CuGaAl (P4/nmm), neutral Ga vacancy, 24-atom cell, from the pure elements by DFT (PBEsol) => defect formation enthalpy ΔH_f 1.69 eV